DFT results

The (100) facet of antiperovskite Ti₃InN was studied in RPBE, where its adsorption energy of whole N2 in RPBE equals -2.05 eV.
The (101) facet of orthorhombic Ni1 Si1 Ta1 (Pnma) was studied in RPBE, where its adsorption energy of whole N2 in RPBE equals -0.68 eV.
The (0001) facet of hexagonal B1 S1 Ta2 (P6₃/mmc) was studied in RPBE, where its adsorption energy of whole N2 in RPBE equals -0.18 eV.
The (001) facet of tetragonal Co4 Ga1 Mn3 (I4/mmm) was studied in RPBE, where its adsorption energy of whole N2 in RPBE equals -0.47 eV.
Within RPBE, the (123) facet of orthorhombic Ni8 Si2 Zn1 (Immm) is found to have an adsorption energy of whole N2 in RPBE of -0.54 eV.
The (210) facet of orthorhombic B2 Co1 Ta1 (Pnma) was studied in RPBE, where its adsorption energy of whole N2 in RPBE equals -0.56 eV.
The (001) facet of orthorhombic Au1 Hf2 Pd2 (Cmcm) was studied in RPBE, where its adsorption energy of whole N2 in RPBE equals -0.79 eV.
Within RPBE, the (0001) facet of V₂GaC MAX phase is found to have an adsorption energy of whole N2 in RPBE of -1.41 eV.
Within RPBE, the (001) facet of orthorhombic Al1 Si3 Ti2 (Amm2) is found to have an adsorption energy of whole N2 in RPBE of -0.23 eV.
The (001) facet of monoclinic Mn24 Ni5 (C2) was studied in RPBE, where its adsorption energy of whole N2 in RPBE equals -0.31 eV.
Within RPBE, the (0001) facet of Zr₂InC MAX phase is found to have an adsorption energy of whole N2 in RPBE of -2.09 eV.
Within RPBE, the (010) facet of orthorhombic Ga2 Zr1 (Cmmm) is found to have an adsorption energy of whole N2 in RPBE of -0.43 eV.
Within RPBE, the (107) facet of orthorhombic Dy3 Ni4 Si4 (Immm) is found to have an adsorption energy of whole N2 in RPBE of -0.55 eV.
Within RPBE, the (110) facet of CsCl-type ZrZn is found to have an adsorption energy of whole N2 in RPBE of -0.96 eV.
Within RPBE, the (10-14) surface of ErNiSb (P63/mmc) is found to have an adsorption energy of whole N2 in RPBE of -0.42 eV.
The (0001) facet of hexagonal Ga1 Si1 Ti6 (P6̄m2) was studied in RPBE, where its adsorption energy of whole N2 in RPBE equals -1.95 eV.
Within RPBE, the (001) surface of Y3Ge5 (Fdd2) is found to have an adsorption energy of whole N2 in RPBE of -0.07 eV.
The (130) facet of orthorhombic Fe1 Hf3 N1 (Cmcm) was studied in RPBE, where its adsorption energy of whole N2 in RPBE equals -2.41 eV.
Within RPBE, the (011̄5) facet of rhombohedral N2 Sc1 Ti2 (R3̄m) is found to have an adsorption energy of whole N2 in RPBE of -2.23 eV.
The (011̄2) facet of rhombohedral In2 N3 Ti5 (R3̄m) was studied in RPBE, where its adsorption energy of whole N2 in RPBE equals -0.38 eV.
Within RPBE, the (010) facet of orthorhombic Pr1 Sn2 (Cmmm) is found to have an adsorption energy of whole N2 in RPBE of -0.19 eV.
The (10-11) surface of Ca2Rh3Si (R-3m) was studied in RPBE, where its adsorption energy of whole N2 in RPBE equals -0.89 eV.
The (010) facet of orthorhombic B5 Ir2 Mo2 Pt1 (Imm2) was studied in RPBE, where its adsorption energy of whole N2 in RPBE equals -0.66 eV.
The (001) facet of orthorhombic Ca1 Ge2 La1 (Amm2) was studied in RPBE, where its adsorption energy of whole N2 in RPBE equals -0.52 eV.